Simulation summary

Crystal, Space group, System, Functional, Remark, Energy of formation [eV per atom], lab value
TaTeS3, Ama2, -, DFT (PBEsol), -, -0.56, -
Na₄SiGeO₆, Cm, superlattice with 1/1 periodicity, r²SCAN+rVV10, -, -2.32, -
Rb₄ZnCdPbSn, Cm, -, r2SCAN meta-GGA, -, -0.25, -
MoRuCo, P63/mmc, -, LAK, -, 0.20, -
SnAsSe3, -, sheet, r²SCAN+D3(BJ), -, -0.17, -
ordered GaTe₀.₅Se₀.₅, -, 2D form, r²SCAN+D3(BJ), -, -0.46, -
HfZrCu₂SnSiP₂, P4̄m2, superlattice with 2/2 periodicity, HSE06 hybrid DFT, -, -0.64, -
Ti₂AgAu, P2/m, superlattice with 2/2 periodicity, DFT (PBEsol), -, -0.20, -
V₄AlInC₂, P6̄m2, superlattice with 1/1 periodicity, BEEF-vdW, -, -0.43, -
Pd₂Pt₂SiGe, P3m1, superlattice with 1/1 periodicity, DFT (PBEsol), -, -0.60, -
Mg₂YSiGe, Cmme, superlattice with 2/2 periodicity, DFT (PBEsol), -, -0.44, -
BeHgSiGeAs₄, P2, superlattice with 2/2 periodicity, MACE-MPA-0 (machine-learned potential), -, -0.04, -
Mg₂Zn₂SSe₃, Cm, -, DFT (PBEsol), -, -0.97, -
TiNb₄In, Amm2, -, DFT (PBEsol), -, 0.03, -
BaCoRhAs₂, I4̄m2, -, OFR2, doubtful: it includes the strain energy of another functional's geometry, -0.74, -
RhAuCd₂In₂, P4mm, superlattice with 1/1 periodicity, DFT-LDA, doubtful: it includes the strain energy of another functional's geometry, -0.15, -
RbKCu2C4, P-4m2, 1 + 1 superlattice, r2SCAN meta-GGA, -, 0.17, -
Ti₃NbCu₂, P4/mmm, -, PET-OMat-S (machine-learned potential), -, -0.03, -
Sr₂Y₂CuAgSeSTe₄, Amm2, superlattice with 1/1 periodicity, DFT (PBEsol), -, -1.35, -
CoIrPt₂Cu₂, C2/m, superlattice with 1/1 periodicity, DFT (PBEsol), -, 0.01, -
CaYPd₄Si₂P₂, P4mm, superlattice with 1/1 periodicity, r2SCAN meta-GGA, -, -0.98, -
CuAgP2N4, I-4, 1 + 1 superlattice, RPA@r²SCAN, -, -0.09, -
TaNb, R-3m, -, r²SCAN-L, doubtful: it includes the strain energy of another functional's geometry, 0.11, -
Hf₄Co₂NiPd, Pmm2, superlattice with 2/2 periodicity, DFT (PBEsol), -, -0.51, -
BaLiCuO₂, P4̄m2, superlattice with 2/2 periodicity, MACE-MPA-0 (machine-learned potential), -, -1.72, -
BaMg₂Sb₂, I4/mmm, -, r²SCAN+D3(BJ), -, -0.92, -
FeRuN₄, P2/m, superlattice with 1/1 periodicity, RPA@r²SCAN, -, 0.42, -
Mo₃WS₄Se₄, Pm, -, r²SCAN+D3(BJ), -, -0.88, -
BaSrHgSn, P4/mmm, superlattice with 2/2 periodicity, HSE06 hybrid DFT, doubtful: it includes the strain energy of another functional's geometry, -0.63, -
HfTiO, P2/m, superlattice with 1/1 periodicity, DFT (PBEsol), -, -1.84, -
TiMgGa, P6₃/mmc, -, DFT (PBEsol), -, -0.20, -
pyrite iridium oxide, -, -, optB88-vdW, doubtful: it includes the strain energy of another functional's geometry, -1.06, IrO2 (P42/mnm): formation enthalpy -0.8298 eV/atom